1. ordered Rb<sub>1.5</sub>Na<sub>0.5</sub>O (space group Ibam): r2SCAN+rVV10 calculated E<sub>gap</sub> 1.44 eV
2. TiTaVO6 (space group P42nm): GGA-PBE atomic volume 11.0 Å³ per atom
3. HgF3 (space group Pm-3m): GGA-PBE crystal density 5.34 g/cm^3, ΔE vs. competing phases -62 meV per atom, energy of cohesion 2.02 eV/atom, density of states at the Fermi level 0.26 per eV per atom
4. As<sub>2</sub>Mn<sub>3</sub>SiZn<sub>3</sub> (space group Amm2): r²SCAN net spin moment 0.42 μB per atom
5. CaAlSiH (space group P3m1): r2SCANh atomic volume 17.4 Å³ per atom
6. AlSb (aluminum antimonide) (space group Cmcm): GGA-PBE net spin moment 0.00 μB per atom
7. LaAuSi (space group Pmmm): r²SCAN E<sub>form</sub> -0.92 eV/atom
8. Pb3WO6 (space group R3): r²SCAN atomic volume 15.9 Å³ per atom
9. CsSnI<sub>3</sub> (cesium tin triiodide) (space group P6<sub>3</sub>/mmc): HSE calculated smallest direct band-gap energy E<sub>g</sub>,dir 1.98 eV
10. CSc<sub>3</sub>Si (space group Pm-3m): GGA-PBE atomic volume 17.3 Å³ per atom
11. MoTeTl (space group P6<sub>3</sub>/mmc): r2SCAN+rVV10 calculated E<sub>gap</sub> 0.00 eV
12. YbTe (space group F-43m): r2SCAN+rVV10 net spin moment 0.00 μB per atom
13. AlAs<sub>2</sub>Cs<sub>2</sub>Na (space group Ibam): r2SCAN+rVV10 crystal density 4.23 g/cm^3, ΔE vs. competing phases -66 meV per atom, energy of cohesion 2.84 eV/atom
14. ZnCN<sub>2</sub> (zinc cyanamide) (space group Fdd2): r2SCAN+rVV10 E-modulus 70 GPa
15. Mn<sub>5</sub>O<sub>8</sub> (space group C2/m), double counting: following, kelvin: 600: PBEsol+DMFT at 600 K minimum of the magnetic-ion character at the VBM and at the CBM (DMFT, 0 if gapless or if the gap is set by a wide band) 57 %
16. Cr<sub>2</sub>O<sub>5</sub>Ti (space group C2/c): a test of r2SCAN+U's magnetic order (no splitting calculated) HSE06-calculated average altermagnetic (AM) splitting of opposite-spin bands 0.000 eV
17. CoMnS2 (space group I-42d): HSE calculated smallest direct band-gap energy E<sub>g</sub>,dir 2.67 eV
18. Lu<sub>2</sub>Mn<sub>7</sub>O<sub>10</sub> (space group Cmc2<sub>1</sub>): r2SCAN+U (remark: the magnetic order is undecided) maximum atomic magnetic moment μ<sub>max</sub> 4.24 Bohr magnetons, μ_0M_s 0.27 T, energy of the lowest non-ferromagnetic order relative to the ferromagnetic state -56 meV per magnetic atom
19. ScNiAs (space group Pnma): GGA-PBE E<sub>form</sub> -1.02 eV/atom
20. CrMoO4 (space group Pnc2): r²SCAN E<sub>form</sub> -2.19 eV/atom
21. B<sub>4</sub>LuSc (space group P6/mmm): r²SCAN net spin moment 0.00 μB per atom
22. Cs<sub>2</sub>NaS<sub>4</sub>Ta (space group Cmc2<sub>1</sub>): r²SCAN crystal density 3.55 g/cm^3, ΔE vs. competing phases 34 meV per atom, energy of cohesion 4.24 eV/atom
23. BaICl (barium chloroiodide) (space group P4/nmm): r2SCAN+rVV10 atomic volume 35.1 Å³ per atom
24. AcBiO<sub>6</sub>Ra<sub>2</sub> (space group Fm-3m): HSE atomic volume 18.2 Å³ per atom
25. Ba<sub>9</sub>Br<sub>6</sub>P<sub>4</sub> (space group C2/m): r²SCAN shear elastic modulus 13 GPa, E-modulus 32 GPa
26. K<sub>4</sub>PtSe<sub>5</sub> (space group Pmm2), treated as non-magnetic: r2SCAN+rVV10 crystal density 4.52 g/cm^3, energy of cohesion 3.31 eV/atom
27. CrTe<sub>2</sub> (chromium ditelluride) (space group Pnnm): r²SCAN crystal density 6.67 g/cm^3, ΔE vs. competing phases 39 meV per atom, energy of cohesion 3.02 eV/atom, density of states at the Fermi level 0.39 per eV per atom
28. AlFe<sub>3</sub>Ta<sub>2</sub> (space group P6<sub>3</sub>/mmc): r²SCAN net spin moment 0.00 μB per atom
29. LiIn (space group P63/mmc): r²SCAN crystal density 4.93 g/cm^3, energy of cohesion 2.27 eV/atom, density of states at the Fermi level 0.20 per eV per atom; vs observed: LiIn (Fd-3m): density = 5.158 g/cm³ (single crystal, 293 K)
30. Th2N2Se (space group P-3m1): HSE E<sub>form</sub> -2.10 eV/atom
31. Al<sub>2</sub>As<sub>2</sub>Ca (space group R-3m): r2SCAN+rVV10 crystal density 3.51 g/cm^3, ΔE vs. competing phases 31 meV per atom, energy of cohesion 3.98 eV/atom
32. Cl<sub>6</sub>Mn<sub>2</sub>Ni (space group P-1): GGA-PBE crystal density 3.33 g/cm^3, ΔE vs. competing phases 51 meV per atom, energy of cohesion 3.27 eV/atom